Simulation summary

Crystal	Method	Result
Pm-3m Mg₃NF₃(100)/Fd-3m Si(100) interface	r²SCAN+rVV10	shortest distance across 1.82 Å; interface dipole -2.18 eV
P6₃/mmc Ru(0001)/F-43m CdS(111)A interface	r²SCAN+rVV10	shortest distance across 2.28 Å; interface dipole 0.96 eV
Pm-3m LaPb₃(100)/Fm-3m ScN(100) interface	r²SCAN+rVV10	shortest distance across 2.61 Å; interface dipole 0.02 eV
Cmce Ba₅Sb₄(100)/Pn-3m SiC₂N₄(100) interface	r²SCAN+rVV10	shortest distance across 2.47 Å
Fd-3m HfW2(110) on Fm-3m Cs2PbCl6(110)	r²SCAN+rVV10	shortest distance across 2.31 Å; interface dipole -2.59 eV
Fm-3m ZrN(100) on F-43m ZnSe(110)	r²SCAN+rVV10	shortest distance across 2.74 Å; interface dipole -2.23 eV
Pm-3m TbHg(110)/P2₁/c As₂Se₃(010) interface	r²SCAN+rVV10	shortest distance across 2.74 Å; interface dipole -0.90 eV
Im-3m Mo(110) on Pbcn AlTaO4(010)	r²SCAN+rVV10	shortest distance across 2.34 Å; interface dipole 1.47 eV